Calculated properties

When a (101̄0)-oriented CdS surface [P6₃mc] (3.6 Å film) is calculated with DFT-PBE, the surface energy is 0.3 J/m^2.